Within DD-RSH-CAM, Rb2Li2SeTe (P4mm) is found to have a theoretical band gap of 3.87 eV.